| compound | space group | system | functional | remark | top zone-centre optical mode [cm^-1] |
|---|---|---|---|---|---|
| ZrGa2-type TiAl2 | - | - | r²SCAN | without LO-TO splitting | 362 |
| Hf2BiN | P6_3/mmc, #194 | - | optB88-vdW | without LO-TO splitting | 451 |
| SrSiF6 (strontium silicofluoride) | Fm-3m, #225 | - | r²SCAN | without LO-TO splitting | 715 |
| MgZn2S2Se | P3m1, #156 | (0001) in-plane biaxial strain of +0.5% | GGA-PBEsol | without LO-TO splitting | 353 |
| Ca2ScAuO6 | Fm-3m, #225 | - | vdW-DF3-opt1 | without LO-TO splitting | 838 |
| NbRhCu4 | F-43m | at 6 GPa | HSE | without LO-TO splitting | 400 |
| ZnP2 | P63/mmc | on the lattice of HgP2 | HSE | doubtful: it relaxed to a cell whose proportions differ from the given one's by over 8%; without LO-TO splitting | 541 |
| CdAlSiN3 | P2_1, #4 | (100) in-plane biaxial strain of -3% | SevenNet-0 (machine-learned potential) | without LO-TO splitting | 896 |